1. ordered BeSe0.5Te0.5 (space group I-42d, no. 122): LDA (remark: doubtful: it includes the strain energy of another functional's geometry) enthalpy of formation -0.56 eV atom⁻¹
2. Na2LiRhH6 (space group Fm-3m): LDA enthalpy of formation -0.49 eV atom⁻¹
3. K2AgRhH6 (space group P-3m1): LAK enthalpy of formation -0.33 eV atom⁻¹
4. ordered Ge0.4Si0.6 (space group R-3m, no. 166): HSE06 (remark: doubtful: it includes the strain energy of another functional's geometry) enthalpy of formation 0.02 eV atom⁻¹